Calculated properties

[LDA] TiVO4 in Pc, point defect O_i^{0}, 36-atom cell: density of states within about 0.4 eV of the Fermi level = 0.364 states/eV per atom, spin polarisation near the Fermi level = 76.17 %, net spin moment of the cell = 5.997 μB, largest spin moment on one atom = 0.994 μB